F6 Pd1 Y1 (P-1, #2), T = 300 K
functional: r2SCAN meta-GGA
constant-volume volumetric heat capacity ρc_v: 2.41 MJ/(m³ K)

Ca1 O6 Y2 Zr1 (R3, #146), T = 300 K
functional: r2SCAN meta-GGA
median mean free path of heat-carrying phonons: 88 nm
median heat-carrier speed: 3.5 km s⁻¹
median τ of heat-carrying phonons: 19 ps

Co1 O9 Sr3 Ta2 (P-3m1, #164)
functional: r²SCAN+U
remark: has imaginary modes; without LO-TO splitting
maximum zone-center phonon frequency (no LO-TO splitting): 875 cm-1

Ba1 Cu1 La1 S1 Se2 (Cmcm, #63)
functional: r²SCAN+rVV10 and r²SCAN
effective LO phonon energy ħω_LO: 25 meV